Calculated properties

orthorhombic ScInGaN<sub>3</sub> in Imm2 / PET-MAD-S 1.6+D3(BJ) (machine-learned potential) / volume per atom: 11 Å³/atom
Zn4TeSeS2 in Pm, 2 + 2 superlattice / GGA-PBEsol / volume per atom: 22 Å³/atom
tetragonal Cs<sub>2</sub>CdPbBr<sub>6</sub> in P4/mmm, superlattice with a 1 + 1 repeat / r2SCAN meta-GGA / volume per atom: 38 Å³/atom
cubic CaBrCl in F-43m, superlattice with a 1 + 1 repeat / SCAN / volume per atom: 27 Å³/atom
trigonal Zn<sub>2</sub>SeS in P3m1, superlattice with a 2 + 2 repeat / GGA-PBEsol / volume per atom: 21 Å³/atom
tetragonal Mn<sub>6</sub>AgZnN<sub>2</sub> in P4/mmm / PET-OMat-S (machine-learned potential) / volume per atom: 12 Å³/atom
tetragonal NiCuAl<sub>2</sub> in P4/mmm / PET-OMat-S (machine-learned potential) / volume per atom: 13 Å³/atom
tetragonal LaNi<sub>2</sub>Ge<sub>2</sub> in I4/mmm / PET-OMat-S (machine-learned potential) / volume per atom: 18 Å³/atom
WMoSe2S2 in P-6m2, 2 + 2 superlattice / PBE+D3(BJ) / volume per atom: 19 Å³/atom
Al2AsP in P4/mmm, 1 + 1 superlattice / PET-OMAD-S (machine-learned potential) / volume per atom: 17 Å³/atom
cubic Mn<sub>3</sub>InC in Pm-3m / PET-OMat-S (machine-learned potential) / volume per atom: 12 Å³/atom
monoclinic TiTaMo<sub>2</sub> in C2/m / GGA-PBE / volume per atom: 16 Å³/atom